First-principles data

AgCu3Ga4Sr2 [P-4m2, #115] | DFT (r2SCAN) | imaginary part of the interband dielectric function at 3 eV 4.4 | imaginary part of the interband dielectric function at 5 eV 5.7
KRb2S4U [P2/m, #10] | r²SCAN+rVV10 | mean Bader charge on rubidium atoms 0.81 e | mean Bader charge on potassium atoms 0.79 e | mean Bader charge on uranium atoms 2.19 e | mean Bader charge on sulfur atoms -1.15 e
AsCu2SSe2 [Cmc21, #36] | DFT (r2SCAN) | reflectivity at 450 nm 32 % | reflectivity at 550 nm 30 % | reflectivity at 633 nm 22 % | reflectivity at 650 nm 24 %
BiF8KSn2 [P2/m, #10] | r²SCAN+rVV10 shifted to the HSE06 gap | refractive index along the a axis at 589 nm 1.82 | index of refraction along b at a wavelength of 589 nm 1.82 | RI (λ = 589 nm, ⊥ ab plane) 1.95